First-principles data

compound & symmetry & method & K0 [GPa] \\
\hline
VW & Cmmm & r2SCAN & 255 \\
Zr2SiO6 & I41/a & r2SCAN & 233 \\
Sr2BiSbO6 & P21/c & r2SCAN & 135 \\
CuAl3O6 & Cm & r2SCAN+U & 190 \\
Li4Zn5Ga2SiAs8 & P-42m & r2SCAN & 64 \\
BaYAc2SbTe3 & P4/mmm & r2SCAN+rVV10 & 51 \\
LiC32O4N2H33 & P1 & r2SCAN+D4 & 15 \\
Ce4NiSb4 & I-42m & r2SCAN & 56 \\